First-principles data

Formula; Symmetry; System; Method; D(E) averaged from about 0.2 eV below to about 0.2 eV above EF [states/eV per atom]; Near-EF spin polarization [%]; Maximum atom-resolved spin moment [μB]
Mn2IrSi; F-43m; (110) surface, 6.1 Å film; hybrid DFT (HSE06); 0.282; 4.82; 4.142